Simulation summary

trippkeite (copper(II) metaarsenite) was studied in PBE, where its highest phonon at Γ with LO-TO splitting equals 734 cm⁻¹.